ferroelectric o-phase (Pca21) HfO₂ (001) layer between two grounded Mo (110) contacts, 8 cation planes thick, bcc Mo strained to fit the film, abrupt single-domain model, polarization counted from cubic fluorite, with 1/2 H added for each outermost cation at its top interface, polarized toward the top interface, planes counted from the interface that the polarization points away from | r2SCAN+rVV10 (remark: not checked against measurements) | LDOS at E_F (cation plane 1) 0.095 per eV per cation | LDOS at E_F (cation plane 2) 0.0053 per eV per cation | LDOS at E_F (cation plane 3) 0.00027 per eV per cation | LDOS at E_F (cation plane 4) 1.9e-05 per eV per cation | LDOS at E_F (cation plane 5) 4.5e-05 per eV per cation | LDOS at E_F (cation plane 6) 0.00054 per eV per cation
the reaction WBr5* → WBr4* + Br* on Si-terminated tetragonal WSi2(112) precovered with 5.6 I per nm², 1.24 nm² cell | harmonic transition-state theory on rev-vdW-DF2 (remark: this method missed its lab check on clean surfaces' barriers; the surface itself rearranges; the layer has a lower arrangement that the search missed; the layer rearranges into a higher form than its reference, and a lower one may exist; may include a further rebuilding of the surface; may be too fast, as any rise to the separated fragments isn't counted) | decadic logarithm of the forward rate coefficient in s⁻¹ at 200 °C 7.4 | decadic logarithm of the forward rate coefficient in s⁻¹ at 300 °C 8.3 | decadic logarithm of the forward rate coefficient in s⁻¹ at 400 °C 8.9
bilayer of WSiGeN4 (N-Si-N-W-N-Ge-N from the bottom) in AbBcBbA CaAbAaC stacking, site order: bottom to top, uppercase = anion | rev-vdW-DF2 (remark: not checked against measurements) | valence band edge referenced to the upper vacuum level -5.718 eV | conduction-band minimum (CBM) measured from the upper-surface vacuum level -4.696 eV
bulk AlP (F-43m) in which 3.12% of the phosphorus sites are occupied by carbon (impurity density 7.6×10²⁰ cm⁻³), periodic dopants in the neutral charge state, lattice vectors of the r2SCAN-relaxed undoped host, spin-orbit effects omitted | r²SCAN (remark: not checked against measurements) | depth of E_F below the valence-band edge for rigid undoped-host bands with the same hole count 0.129 eV | electronic density of states at E_F from the undoped band structure, held rigid with the same number of valence band holes 8.5e+21 per eV per cm³
amorphous InZnO_x (In/Zn = 1/3), O atom (bonded to 1 In and 2 Zn; 3.90 Å from the defect) at interstitial H (charge -1; as a hydroxyl; nearest metals Zn at 2.4 Å, Zn at 2.4 Å, Zn at 2.7 Å, Zn at 2.8 Å and Zn at 2.9 Å) | r²SCAN (remark: not checked against measurements; a learned potential made the glass; it may ionize in a larger cell; metals trap two of the electrons, and in HSE06 such forms are almost never as stable as charge +1; includes a lasting rearrangement of the glass; without the cell's charged background, about 0.2 eV higher per unit of positive charge; with the core hole its sign may differ) | O 1s XPS binding energy shift (initial-state approximation) referenced to the mean of all O sites in the defect-free film -0.41 eV | initial-state chemical shift of the O 1s XPS binding energy from the same atom's defect-free value -0.09 eV
amorphous Ga-Zn oxide (Ga:Zn = 2:1), Ga atom (bonded to 4 O; 2.26 Å from the defect) at an O vacancy holding two H (charge 0; as two H on metals; the missing O was bonded to 2 Ga and 1 Zn; nearest metals Ga at 2.0 Å, Zn at 2.0 Å, Ga at 2.3 Å, Ga at 3.2 Å and Ga at 3.2 Å) | LAK on r2SCAN geometries (remark: such values missed their lab check; a learned potential made the glass) | ⁷¹Ga quadrupolar coupling constant C_Q 31.7 MHz
GaAs, rhodium interstitial, charge state -1 | r²SCAN | avg. Bader charge (3 Ga sites, 2.5 Å from defect center) 0.66 e | avg. Bader charge (3 As sites, 2.5 Å from defect center) -0.63 e | QTAIM charge of a single As atom 3.1 Å away from the defect centre -0.65 e | avg. Bader charge (3 Ga sites, 3.3 Å from defect center) 0.67 e | avg. Bader charge (3 As sites, 4.1 Å from defect center) -0.66 e | QTAIM charge of a single Ga atom 4.2 Å away from the defect centre 0.67 e
a-In₂O₃, O atom (bonded to 4 In at 2.14 to 2.20 Å), defect-free quenched configuration #5 | r²SCAN (remark: such values missed their lab check; a learned potential made the glass) | ¹⁷O quadrupole coupling constant (C_Q) -1.65 MHz | quadrupolar asymmetry parameter η_Q 0.24